La on Zn's site in α-BaZn2As2 (space group Pnma) was studied in a hydrogen-like model (on r2SCAN's band mass) (remark: a hydrogen-like estimate), where its HSE06 trap depth of the deepest defect level, relative to the nearest band edge equals 0.01 eV and its HSE06 depth of the La donor level below the CBM equals 0.01 eV.
Substitutional I on the Te site in antifluorite Rb2Te (space group Fm-3m) was studied in a hydrogen-like model (on r2SCAN's band mass) (remark: a hydrogen-like estimate), where its HSE06 trap depth of the deepest defect level, relative to the nearest band edge equals 0.14 eV and its HSE06 donor transition level of the dopant below the conduction-band minimum equals 0.14 eV.